Simulation summary

Within r2SCAN, Cl on C's site next to interstitial C in 4H-SiC [P63mc] (on the hexagonal site of C, net spin 1 μB at charge 0 and 0 μB at charge -1) (remark: it has rearranged away from the named sites; this method missed its lab check) is found to have a trap level E_t − E_v (0/-1) of 2.47 eV and a trap depth E_c − E_t (0/-1) of 0.13 eV.
Within a mean-field microkinetic model on RPBE//rev-vdW-DF2 (worse than guessing on published processes), the Ti₅Si₃ film grown by thermal ALD from sequential Ti(CH₃)Cl₃ and SiH₂Cl₂ exposures, in that order, on Si/Ti-terminated Ti₅Si₃(0001) (doses: 10 Pa for 2 s then 100 Pa for 10 s, with 5 s purges) (remark: this model missed its lab check; growth from the precursor alone may be false; the model has no sink for the precursor's carbon, so any that stays limits growth; some by-products' volatility is assumed; saturation is unsure, as dense layers rebuild the surface; etching, with solid C favoured; that may be false, as this functional puts deposition too far uphill; the amount may depend on the film's assumed reach; etching may be this functional's error) is found to have a net Si loading per cycle at T = 400 °C of -5.6 atoms/nm² and a net Ti loading per cycle at T = 400 °C of -9.4 atoms/nm².
Within RPBE on rescaled r2SCAN geometries, Cᵢ in TiSi₂ [Cmcm, No. 63] (preferred site, C from CH₄ with H₂ evolution) (remark: not checked against measurements) is found to have a solution energy E_sol excluding zero-point energy of 3.74 eV and a ΔE_sol (with r2SCAN ZPE correction) of 3.21 eV.
Within optB88-vdW//rev-vdW-DF2, RuF₅(ads) → RuF₄(ads) + F(ads) on Al-terminated RuAl(100) at an F precoverage of 11.2 nm⁻² (cell cross-section 1.07 nm^2) (remark: the same calculation in rev-vdW-DF2 missed its lab check on clean surfaces' barriers; the surface itself rearranges; the layer rearranges into a higher form than its reference, and a lower one may exist; any barrier to entering the layer is left out) is found to have a transition-state level on the energy profile, with the gas-phase reactant as zero of -4.85 eV.
The band of the skeletal bend at C bonded to Mo and O (mixed with the skeletal bend at Mo bonded to five C and four Cu; the highest in wavenumber of 3 such; 3 modes per cell) at the reacting site after the step Mo(CO)6 → Mo(CO)5* + CO* on bare Cu(111) surface (supercell cross-section 0.9 nm²) was studied in r2SCAN+rVV10 (remark: such values missed their lab check in r2SCAN+rVV10; the product may have lower forms), where its intensity-weighted centroid of the harmonic frequencies equals 589 cm⁻¹.
Ge on Si's site next to Ge on Si's site in β-Si3N4 [P63/m] (charge -2) was studied in r2SCAN (remark: such values missed their lab check), where its initial-state Si 2p core-level binding energy shift relative to the pristine crystal for an atom 3.6 Å from the defect center equals -1.86 eV and its initial-state Si 2p core-level binding energy shift relative to the pristine crystal for an atom 3.8 Å from the defect center equals -1.11 eV.
Within r2SCAN with half a core hole, an O atom (neighbours In at 2.04 Å (which has 5 O), In at 2.12 Å (6 O), In at 2.21 Å (6 O)) in amorphous In-Ga oxide (In:Ga = 3:1) (defect-free, quenched sample 8, 1 eV broadening, energy scale calibrated to ZnO's measured peak) (remark: not checked against measurements; a learned potential made the glass) is found to have a maximum cross-section σ_max of the 1st of 3 O K-edge absorption peaks of 0.77 Mb, an O K-edge XAS intensity at the top of peak 2 of 3 (as a cross section) of 1.15 Mb and an oxygen K-edge X-ray absorption cross section at peak 3 of 3 of 0.48 Mb.
An O atom (bonded to 2 In and 1 Ga at 1.81 to 2.28 Å) in amorphous InGaO_x (In/Ga = 2/1) (defect-free, melt-quenched sample 8) was studied in LAK on r2SCAN geometries (remark: such values missed their lab check; a learned potential made the glass), where its ¹⁷O NMR quadrupolar coupling parameter C_Q equals 4.70 MHz.
The reaction AsH2C(CH3)3(g) + Cl* → AsHC(CH3)3* + HCl(g) (exchange with a surface group; the molecule's H atom bonds to the surface group's Cl atom, and the rest of the molecule stays on the surface) at a surface In atom on otherwise clean InP(001)-2×4 with mixed dimers (adsorbate on an adjacent P: H, cell area: 2.77 nm²) was studied in rev-vdW-DF2//r2SCAN+rVV10 (remark: not checked against measurements; a higher saddle may lie on the way; the barrier may be largely the molecule's release from another site), where its barrier height ΔE‡ referenced to the adsorbed reactant state equals 1.54 eV, its saddle-point energy relative to the reactant asymptote equals 0.75 eV, its ΔE‡_rev (adsorbed products → TS) equals 0.05 eV and its overall barrier E_b (biggest climb from any state to a downstream state, up to and including desorption) equals 1.68 eV.
Within HSE06, the (Ga_{Al}–Vac_{Al}) defect complex in α-Al₂O₃ [R3̄c, No. 167] (charge -1, spin 1, about C1 symmetry, nucleus: Al with 6 O at 1.83 to 1.96 Å, 1.87 Å from the atom with the most spin) is found to have an aluminum-27 nuclear quadrupole coupling eQV_zz/h of -2.01 MHz, an electric field gradient asymmetry parameter of 0.50, a local spin population from Voronoi analysis of -0.007 electrons, a N_s↑ − N_s↓ in the atom's PAW sphere of -0.003 electrons, a l = 1 component of the spin population in the atom's PAW sphere of -0.005 electrons and an atomic d spin population ρ_d (PAW sphere) of -0.001 electrons.
Within HSE06, the (Cl_{O}–Na_{Cu}) defect complex in Cu₂O [Pn3̄m, No. 224] (minimum-energy configuration at every charge state) (remark: not checked against measurements) is found to have a lowest of the three principal elastic dipole components, charge +1, Fermi level pinned to the VBM (positive = lattice dilation) of 18.8 eV, a second-largest principal value of the elastic dipole tensor P_ij at q = +1 with the Fermi level at the valence band edge (positive sign for expansion) of 18.9 eV and an elastic dipole tensor, max. principal value (q = +1, E_F at VBM, > 0 for expansion) of 20.9 eV.
The reaction Si-O + H2 → Si-H + H-O of one molecule with one Si-O bond in amorphous La2Si2O7 (lowest found in a search over such bonds) was studied in PBE0-D3(BJ) on r2SCAN+rVV10 geometries (remark: the same calculation in r2SCAN+rVV10 missed its lab check on reaction energies; a learned potential made the glass; the search is unsure in glasses with a metal), where its product-state energy with the free molecule plus empty glass as the zero of energy (negative = more stable) equals 0.38 eV.
Within PBEsol on HSE06 geometries, the (B_{Ga}–Fe_{Ga}) defect complex in α-GaN (charge 0, spin 5/2, about C1 symmetry, nucleus: N with 3 Ga at 1.95 Å and 1 Fe at 1.96 Å, 1.96 Å from the atom with the most spin) is found to have an isotropic ¹⁴N hfcc of 4.72 MHz, a ¹⁴N dipolar HFCC A_dip (A∥ = A_iso + 2A_dip) of 0.97 MHz, a quadrupolar coupling constant C_Q for nitrogen-14 of -0.78 MHz and a local spin population from Voronoi analysis of 0.210 electrons.
Interstitial In diffusion in Nb₂N [P3̄1m, No. 162] was studied in PBEsol on r2SCAN geometries (remark: not checked against measurements; a lower, disordered structure isn't counted), where its barrier to migration parallel to the (001) plane equals 0.53 eV, its activation energy for migration in three dimensions equals 2.06 eV, its highest saddle-point energy along the In diffusion path relative to bulk In equals 9.17 eV, its energy of the true interstitial relative to the lowest-energy configuration, in which it occupies a host site equals 0.00 eV and its activation energy for migration as a true interstitial, with no stop on a host atom's site equals 0.53 eV.
the reaction N2H4* → 2 NH2* on Ru(0001) precovered with 1.9 (MeCp) per nm² (cell cross-section 1.59 nm^2) was studied in harmonic transition-state theory on optB88-vdW//rev-vdW-DF2 (remark: the same calculation in rev-vdW-DF2 missed its lab check on clean surfaces' barriers), where its log10(k_f/s⁻¹) at 200 °C equals 9.7, its log10(k_f/s⁻¹) at 300 °C equals 10.1, its log10(k_f/s⁻¹) at 400 °C equals 10.4 and its log₁₀(k_−1/s⁻¹), reverse step, per site with θ = 1 for each reacting adsorbate, T = 300 °C equals -6.1.
A Ga atom (bonded to 4 O; to 5 O without the defect; 3.51 Å from the defect) at interstitial H (charge -1; as H on metal; nearest metals Zn at 1.6 Å, Ga at 1.7 Å, Ga at 3.2 Å, Ga at 3.5 Å and Zn at 3.6 Å) in a-In–Ga–Zn–O with cation ratio In:Ga:Zn = 2:3:1 was studied in LAK on r2SCAN geometries (remark: such values missed their lab check; a learned potential made the glass; usually not the lowest form at this charge), where its ⁷¹Ga C_Q equals -30.3 MHz.
Within rev-vdW-DF2//r2SCAN+rVV10, SiMe3(NMe2) adsorbed on α-quartz SiO2(0001) with 9.7 F per nm² (molecular adsorption, coverage 0.70 nm⁻²) (remark: not checked against measurements) is found to have an adsorption energy (negative if bound) of -0.30 eV.
HfO₂ (polar orthorhombic Pca2₁) doped with Gd on 6.25% of the cation sublattice and charge-balanced by vacancies on 1.56% of O sites (biaxially strained (+2%) (001) film, single Hf₃₀Gd₂O₆₃ SQS, coherent polarization reversal, O-crossing path through Pbcm (cation planes traversed)) was studied in LDA (remark: the same calculation in r2SCAN+rVV10 missed its lab check; real films switch at far lower fields), where its ideal coercive field from the steepest point of the switching energy profile, forward equals 17.4 MV/cm and its E_c (intrinsic, max. path slope, backward) equals 16.8 MV/cm.
an antiparallel bilayer of GaSe-type AlSe on GaSe in AbbA AccA stacking (sites labeled bottom to top, uppercase for anions and lowercase for cations, strained to the same lattice parameter) was studied in rev-vdW-DF2 (remark: not checked against measurements), where its potential step (top vacuum minus bottom vacuum) equals 16.0 mV.
Within PBEsol, a single Hf adatom at a type-A step edge (square microfacet) of Re(0001) (remark: the same calculation in r2SCAN+rVV10 missed its lab check on barriers) is found to have a migration barrier on the upper terrace, by hopping of 0.133 eV, a hop barrier for an adatom attached at the step's foot, moving along the step of 0.240 eV, an energy barrier for an adatom at the upper step edge to hop down to the lower terrace of 0.911 eV, an ESB for a descending hop (descent transition state relative to terrace transition state) of 0.884 eV, an E_a for step descent by exchange (initial state at the upper step edge) of 0.860 eV and an Ehrlich–Schwoebel barrier for exchange (step-descent saddle energy minus terrace saddle energy) of 0.834 eV.
Within r2SCAN+rVV10, rearranged fluorinated hex-La₂O₃(0001) carrying F and 6.7 adsorbed HF per nm² (1.20 nm^2 surface supercell) (remark: a rebuilt layer, which a real surface needn't reach) is found to have a ⟨q_Bader⟩ before modification, surface La sites taking up 1 added F of 2.20 e, a ⟨q_Bader⟩ after modification, surface La coordinated by 1 added F of 2.23 e, an average bond length d_avg of unbroken back bonds to F and O (pre-modification, surface La that bonds to 1 added F) of 2.440 Å and an avg. length of intact La–F/La–O back bonds, after modification, surface La with 1 added F of 2.463 Å.
Within r2SCAN, V_O + N near the interface of a-SiO₂ on a-InGaZnO₄ (1.3 Å deep in a-InGaZnO₄, measured from interface 1) (remark: one site in one model; a lower structure may be missing; the passivant doesn't stay bonded at the defect; includes a wider rearrangement of the stack; an unsure charge correction; not checked against measurements) is found to have an E_reaction (passivation, N₂ reservoir) at E_F = E_midgap of amorphous InGaZnO₄, negative for exothermic of 2.09 eV and a passivation energy relative to NH₃ less 3/2 H₂, E_F at midgap of amorphous InGaZnO₄ (negative if exothermic) of 3.08 eV.
the elementary step AlH(CH₃)₂* → AlH(CH₃)* + CH₃* over the Al/Ir termination of IrAl(110) after deposition of 3.9 Al atoms per nm² (cell cross-section 1.02 nm^2) was studied in harmonic transition-state theory on optB88-vdW//rev-vdW-DF2 (remark: the same calculation in rev-vdW-DF2 missed its lab check on clean surfaces' barriers; an adsorbed state may be short-lived; the saddle is mainly another motion than the bond's breaking), where its log₁₀(k_−1/s⁻¹), reverse step, per site with θ = 1 for each reacting adsorbate, T = 300 °C equals -3.7.
Within PBEsol ΔSCF on HSE06 geometries, a Si atom (bonded to 3 Si at 2.30 to 2.42 Å; 2.5 Å from the defect's centre; 2.3 Å into the Si from the interface) at a Si vacancy with added 2 H (charge -1; spin moment 1 μB; 3.4 Å into the Si from the interface) in a stack of structural model 3 of SiO₂ on (001)-oriented Si (remark: atoms' shifts narrowly missed their lab check; one small model of the interface; the frozen core made Si's shifts 12% too large in test molecules) is found to have an initial-state contribution to the Si 2p core-level shift relative to the same atom without the defect of -0.53 eV and a final-state component of the Si 2p CLS vs. the same atom in the defect-free cell of -0.30 eV.